DFT results

## wurtzite-structure (B4) CoO(0001) with 5.7 bridging OH per nm², standing in for the native oxide of cobalt, reaction HfCl4 → HfCl3* + Cl* at a full inhibitor layer of (dimethylamino)trimethylsilane (bound by SiMe3(NMe2) + H* → SiC3H9* + C2H7N; 2.8 per nm²), supercell area of 1.40 nm²
r²SCAN+rVV10 results
atoms-in-molecules (AIM) charge of the reacting Co atom at the transition state: 1.28 e
atoms-in-molecules (AIM) charge of the reacting O atom at the transition state: -1.28 e
atoms-in-molecules (AIM) charge of the reacting Hf atom at the transition state: 2.43 e
atoms-in-molecules (AIM) charge of the reacting Cl atom at the transition state: -0.68 e

## bare Cu(100), reaction C4H9S* → C4H9* + S* at a full inhibitor layer of butanethiol (bound by BuSH → C4H9S* + ½ H2; 5.9 per nm²), 1.01 nm² cell
RPBE//r²SCAN+rVV10 results
remark: r2SCAN+rVV10 missed its lab check on layers' densities and losses
activation energy Ea: 0.79 eV